First-principles data

Al2Ga4Sb3As3 (space group #8), (010) surface plane, 18.8 Å thick film; PBE (remark: doubtful: it includes the strain energy of another functional's geometry); γ_surf: 0.53 J/m²
stishovite (SiO2) (space group P42/mnm), (100) surface, 4.2 Å film; BKS (force field); γ_surf: 2.90 J/m² [experimental value: SiO2 (amorphous, fused silica): mean surface energy = 0.3 J/m² (approximate, solid-vapour)]
HfTiN2 (space group P-3m1), (10-10) surface, 7.9 Å film; LDA (remark: doubtful: it includes the strain energy of another functional's geometry); γ_surf: 2.06 J/m²
Ni, (110) surface plane, 8.6 Å thick film; MEAM (force field); γ_surf: 2.18 J/m² [experimental value: Ni (Fm-3m): mean surface energy = 2.3 J/m²]